compound & space group & case & method & remark & calculated E$_g$ [eV] \\
\hline
Cd$_7$S$_5$SeTe & R3m & - & HSE & - & 0.00 \\
intermetallic HfW & P2$_1$/m & - & TM & - & 0.00 \\
intermetallic Mg$_2$Pd$_2$Sn & Immm & in the Mg$_2$Pd$_2$Ga lattice & GGA-PBEsol & - & 0.00 \\
Cd$_5$STe$_4$ & R3m & -1.6% [1$\bar{1}$00] uniaxial strain & HSE & - & 1.08 \\
SrSbAsO$_6$ & P312 & - & DD-PBE0 & - & 6.34 \\
beryllium cadmium telluride BeCd$_4$Te$_5$ & I$\bar{4}$ & under 2 GPa pressure & WC & - & 1.21 \\
Zn$_2$HgBeMg$_2$Te$_3$S$_3$ & P1 & - & r²SCAN & - & 1.64 \\
Al4Se3Po2 & C2/m & - & r2SCAN-L & - & 0.00 \\
Ca$_5$SrAs$_3$At$_3$ & Cm & under 6 GPa pressure & HSE & - & 1.91 \\
intermetallic ZrRuAu$_2$ & P4/mmm & - & HSE & - & 0.00 \\
cadmium gallium nitride Cd$_6$Ga$_2$N & Fm$\bar{3}$m & - & r²SCAN & - & 0.00 \\
intermetallic HfAu$_5$Al & P4/mmm & in the HfPt$_5$Al lattice & r²SCAN & - & 0.00 \\
La2GaZn2Ge & P-6m2 & - & r²SCAN & - & 0.00 \\
TiSi$_2$C$_3$ & P3m1 & ε = -3% along [0001], all other strain components zero & B3PW91 & - & 2.53 \\
ZrTi2Se6 & R-3 & +3% biaxial strain in the (0001) plane & HSE06+D3(BJ) & doubtful: the gap is so narrow that the bands may be crossed or inverted & 0.14 \\
intermetallic Ba$_8$NiPt$_3$ & R$\bar{3}$m & - & HSE & - & 0.00 \\